First-principles data

| Compound | Symmetry | Case | Theory | Remark | Result |
|---|---|---|---|---|---|
| Nb6MoZn | I4/mmm | - | HSE | without LO-TO splitting | highest optical phonon frequency at Γ 230 cm⁻¹ |
| A15 V3Pt | Pm-3n | - | r²SCAN | without LO-TO splitting | highest optical phonon frequency at Γ 273 cm⁻¹ |
| K2SeS | P63mc | - | PET-OMAD-S (machine-learned potential) | - | bulk elastic modulus 17 GPa |
| orthorhombic K4SiGeP4 | #23 | +2% strain applied along the [001] axis | GGA-PBEsol | without LO-TO splitting | highest optical phonon frequency at Γ 443 cm⁻¹ |